Calculated properties

r²SCAN with half a core hole predicts that an O atom (neighbours Ga at 2.03 Å (which has 6 O), In at 2.12 Å (5 O), In at 2.18 Å (6 O), In at 2.50 Å (6 O)) in InGaZnO4 in the amorphous state (quenched, defect-free, sample ID 4, 1 eV broadening applied, energy calibrant: measured ZnO peak) (remark: such values missed their lab check; a learned potential made the glass) has an onset of the O K-edge absorption (where the cross-section reaches 0.25 Mb) of 531.50 eV, a centroid of the O K-edge absorption (over 528 to 548 eV) of 538.55 eV, a peak energy of the O K-edge absorption (1st of 4 peaks) of 533.2 eV, a peak energy of the O K-edge absorption (2nd of 4 peaks) of 534.6 eV, a peak energy of the O K-edge absorption (3rd of 4 peaks) of 539.9 eV and a peak energy of the O K-edge absorption (4th of 4 peaks) of 546.9 eV.